First-principles data

gas-phase dissociation MgH(OiPr)⁻ → Mg(OiPr)⁻ + H by ωB97M-V//ωB97X-D3(BJ) (remark: not checked against measurements) => energy change on dissociation at 0 K 1.89 eV
bond cleavage in gaseous NbOCl3⁻ yielding NbOCl2⁻ and a neutral Cl atom by ωB97M-V//ωB97X-D3(BJ) (remark: not checked against measurements; a ground state's spin is unsure) => energy change on dissociation at 0 K 4.57 eV
the gas-phase dissociation BH3(py)⁻ → BH2(py) + H⁻, py: pyridine by ωB97M-V//ωB97X-D3(BJ) (remark: not checked against measurements) => energy change on dissociation at 0 K 2.75 eV
the gas-phase dissociation SbMe2(NCO)⁺ → SbMe(NCO) + CH3⁺ by ωB97M-V//ωB97X-D3(BJ) (remark: not checked against measurements) => energy change on dissociation at 0 K 3.71 eV
gas-phase elimination of an atomic bromine anion from SeBr2⁻ to leave SeBr by ωB97M-V//ωB97X-D3(BJ) (remark: not checked against measurements) => energy change on dissociation at 0 K 1.11 eV
splitting of VO(OH)2⁺ in vacuum into neutral VO(OH) and the OH cation by ωB97M-V//ωB97X-D3(BJ) (remark: not checked against measurements; unsure, as CCSD(T) disagrees) => energy change on dissociation at 0 K 8.56 eV
splitting of Zr(NH2)2⁺ in vacuum into neutral Zr(NH2) and the NH2 cation by ωB97M-V//ωB97X-D3(BJ) (remark: not checked against measurements; a ground state's spin is unsure) => energy change on dissociation at 0 K 9.37 eV
gas-phase dissociation BCl2(OtBu)⁻ → BCl(OtBu) + Cl⁻ by ωB97M-V//ωB97X-D3(BJ) (remark: not checked against measurements; the ion is at best metastable; a dipole-bound anion wouldn't show in this basis) => energy change on dissociation at 0 K 1.19 eV